DFT results

beta-PbO in Pbcm, O vacancy by HSE06 hybrid DFT (remark: further charges may be stable) → ε(2+/0) − E_v 2.00 eV, E_c − ε(2+/0) 0.96 eV